## Ba8N4BrClI2 [P2/m, no. 10]
DFT (r2SCAN) results
ΔH_mix relative to Ba4N2BrI (R-3m) and Ba4N2ClI (R-3m): 1.702 meV atom⁻¹